compound  space group  system  functional  remark  result
OSc3  #193  -  HSE12s+SOC  -  V/N 18.3 Å3/atom
CdMgSb4Sn2  #82  -  DFT (r2SCAN)  -  V/N 34.9 Å3/atom
HfNi7  P-6m2  -  MACE-MPA-0 (machine-learned potential)  -  B0 181 GPa
CuTa  #63  -  DFT (r2SCAN)  -  polycrystalline transverse sound velocity 2.011 km/s; Debye characteristic temperature from elastic data 274.8 K
CdPb3SnTe5  #160  R3m ordering, 7% unlike pairs  PET-MAD-S 1.6 (machine-learned potential)  -  formation energy from the elements -0.45 eV per atom
FeRu2Ti3  #123  -  MACE-MPA-0 (machine-learned potential)  without LO-TO splitting  highest phonon wavenumber at q = 0 (without LO–TO splitting) 313 cm^-1
La2CoPtC  P4/mmm  on the lattice of La2CoAuC  DFT-PBEsol  -  B0 98 GPa
O5Sc2Ti  #63  -  rigid-ion Morse (force field)  -  B0 177 GPa
Zr2CrWTa4C8  P-1  -3% biaxial strain in the (001) plane  hybrid DFT (HSE06)  -  net magnetization 0.14 Bohr magnetons per atom
O4PdRe  #14  -  SevenNet-l3i5 (machine-learned potential)  without LO-TO splitting  highest phonon wavenumber at q = 0 (without LO–TO splitting) 811 cm^-1
BaCo4P8Sr  #123  biaxially strained by +3% in the (001) plane  hybrid DFT (HSE06)  -  calculated band gap Eg 0.00 eV
Rb4MoS4  P-43m  +2.4% shear strain between [110] and [001]  WC  -  maximum site-projected spin moment 1.415 μB
Gd2InZn2  #127  -  hybrid DFT (HSE06)  -  calculated band gap Eg 0.00 eV
AsFeNi  #189  -  TM  -  average DOS within approximately ±0.2 eV of the Fermi level 0.779 states/eV per atom; DOS spin polarization near EF -28.25 %; maximum site-projected spin moment 1.954 μB
PtLi  Pmmn  -  DFT (r2SCAN)  -  formation energy from the elements -0.46 eV per atom
In4BiS3  I4/mmm  at 1.5 GPa  DFT (r2SCAN)  -  average DOS within approximately ±0.2 eV of the Fermi level 0.344 states/eV per atom